Calculated properties

HSE06+D3 run on monoclinic C₃H₃BrN₂O₃ in P2₁/m, monoclinic finished: electron band mass = 4.26 m_0
GLLB-SC run on chalcopyrite MgGeAs₂, at 2 GPa finished: electron band mass = 0.12 m_0
DFT (PBEsol) run on rhombohedral CoRhTiGe in R3m, rhombohedral, -1.6% biaxial strain in the (0001) plane (remark: doubtful: the gap is so narrow that the bands may be inverted) finished: electron band mass = 0.61 m_0
DFT (PBEsol) run on tetragonal Sr₄PBiS in I4mm, tetragonal, at 1 GPa finished: electron band mass = 0.09 m_0
DFT (PBEsol) run on orthorhombic AlGa₂B₂N₅ in Imm2, orthorhombic, +3.6% shear strain between [010] and [001] (remark: doubtful) finished: electron band mass = 0.42 m_0
r²SCAN+rVV10 run on monoclinic C₃H₅ClN₂Se in P2₁/c, monoclinic (remark: doubtful) finished: electron band mass = 2.45 m_0
DFT (r2SCAN) run on monoclinic SrBa₂O₃ in C2/m, monoclinic, C2 order (remark: doubtful) finished: electron band mass = 0.51 m_0
DFT (r2SCAN) run on Rb2GeSe2O8 in R-3m finished: electron band mass = 0.55 m_0
r²SCAN+D3(BJ) run on WMo2S3Se3 in Cm (remark: doubtful) finished: electron band mass = 0.67 m_0
DFT (PBEsol) run on cubic Ag₃P in Pm-3m, cubic finished: electron band mass = 0.28 m_0
DFT-LDA run on thortveitite-type Mg₂As₂O₇ finished: electron band mass = 0.40 m_0
HLE16 run on ZnHgS2 in P21/m, on the lattice of CdHgS2 finished: electron band mass = 0.33 m_0